First-principles data

Si-I, Re<sub>Si</sub> defect, charge 0, spin 1/2, about D2d symmetry, nucleus: Re with 4 Si at 2.37 Å, part of the defect and with the most spin / HSE06 (remark: transition-metal guests' couplings missed their lab check; a mean over unlike nuclei or directions; the orbital term is left out, and may be large) / ¹⁸⁷Re A-tensor principal component (smallest in magnitude) -51.9 MHz / second-strongest principal component of the rhenium-187 hyperfine interaction 92.8 MHz / ¹⁸⁷Re HFC tensor eigenvalue with the largest absolute value 92.8 MHz / core-polarization part of the isotropic ¹⁸⁷Re hyperfine coupling -1286 MHz